Computed values

According to DFT-PBE, the (100) facet of tetragonal RhNiAs [No. 129] (5.3 Å thick film) (remark: doubtful) has a density of states within about 0.2 eV of the Fermi level of 0.669 states/eV per atom.

According to DFT (r2SCAN), the (010) facet of monoclinic Zr2SiGe [No. 11] (3.9 Å thick film) has a density of states within about 0.2 eV of the Fermi level of 0.549 states/eV per atom.

According to DFT-PBE, the (110) surface of Heusler Co2MnGa [Fm-3m] (4.0 Å film) has a density of states within about 0.2 eV of the Fermi level of 1.337 states/eV per atom, a spin polarisation near the Fermi level of -57.32 % and a largest spin moment on one atom of 3.552 μB.

According to DFT (r2SCAN), the (100) surface of NbWGe2Si2 [C2/m] (12.2 Å film) has a density of states within about 0.2 eV of the Fermi level of 0.497 states/eV per atom.